Q: What does r2SCAN+D3(BJ) give for TaPtSe3Te [Cm, #8] (remark: without LO-TO splitting)?
A: The highest phonon wavenumber at q = 0 (without LO–TO splitting) is 265 cm^-1.

Q: What does r2SCAN+rVV10 give for NaSnBr3 [Cmc21] (+0.5% biaxial strain in the (010) plane) (remark: without LO-TO splitting)?
A: The highest phonon wavenumber at q = 0 (without LO–TO splitting) is 190 cm^-1.

Task: estimate the DFT-PBEsol result for HfZrN [P3m1] (remark: without LO-TO splitting).
Answer: highest phonon wavenumber at q = 0 (without LO–TO splitting) 515 cm^-1

Task: estimate the CHGNet 0.3.0 (machine-learned potential) result for BaCu3O4 [Cmmm, #65] (+4.5% uniaxial strain along [001], other dimensions held) (remark: without LO-TO splitting).
Answer: highest phonon wavenumber at q = 0 (without LO–TO splitting) 504 cm^-1

Q: What does DFT-r2SCAN give for Hg2Zn3Se4Te [R3m] (remark: without LO-TO splitting)?
A: The highest phonon wavenumber at q = 0 (without LO–TO splitting) is 229 cm^-1.

Task: estimate the DFT-PBEsol result for Sr2CuO3 [Immm, #71] (+1% uniaxial strain along [001]) (remark: without LO-TO splitting).
Answer: highest phonon wavenumber at q = 0 (without LO–TO splitting) 534 cm^-1

Q: What does DFT-PBEsol give for ZnHfO3 [R3c] (+0.75% uniaxial strain along [1-100]) (remark: without LO-TO splitting)?
A: The highest phonon wavenumber at q = 0 (without LO–TO splitting) is 743 cm^-1.

Q: What does PET-OMat-S (machine-learned potential) give for MgBi2O6 [P4_2/mnm, #136] (-0.5% biaxial strain in the (001) plane) (remark: without LO-TO splitting)?
A: The highest phonon wavenumber at q = 0 (without LO–TO splitting) is 626 cm^-1.

Q: What does DFT-PBEsol give for Ta2V3N5 [P-6m2] (remark: without LO-TO splitting)?
A: The highest phonon wavenumber at q = 0 (without LO–TO splitting) is 659 cm^-1.

Task: estimate the GFN1-xTB (tight binding) result for Al6P5Sb [P3m1, #156] (remark: without LO-TO splitting).
Answer: highest phonon wavenumber at q = 0 (without LO–TO splitting) 461 cm^-1

Q: What does DFT-PBEsol give for Al3AsSb2 [P3m1] (at 0.5 GPa) (remark: without LO-TO splitting)?
A: The highest phonon wavenumber at q = 0 (without LO–TO splitting) is 357 cm^-1.

Q: What does DFT-HSE06 give for V4AuGa [Cmmm, #65] (remark: without LO-TO splitting)?
A: The highest phonon wavenumber at q = 0 (without LO–TO splitting) is 314 cm^-1.